Computed values

Compound, System, Functional, Remark, Result
interstitial oxygen near the interface of SiO₂ with Si₀.₇₅Ge₀.₂₅(001) pseudomorphically strained to Si, "1.2 Å into the Si0.75Ge0.25 from interface 2, bonded to 2 Si at charge 0, Fermi level at the VBM of Si0.75Ge0.25, against O2 molecules", HSE06 hybrid DFT, one site in one model; not checked against measurements, "formation energy, charge state 0 -3.58 eV"
the aqueous cleavage of the In-As bond of In(OH)2(H2O)-AsH2 (a cluster model of InAs) by acid hydrolysis with H3O⁺, "4 further explicit waters, etchant at 1 mol/L, hydrolysis", r2SCAN-D4/SMD//B3LYP-D4, "this method missed its lab check; the metal has fewer neighbors than in many solids, so may react far more easily than its film; the metal may hold too few waters; ωB97M-V's barriers on metals are below measured ones", ΔG‡ at 25 °C (maximum rise in G from the reactants or any prior minimum) 82.8 kJ/mol; lg(k/s⁻¹) per bond from Eyring theory at 25 °C and c(etchant) = 1 mol/L -1.7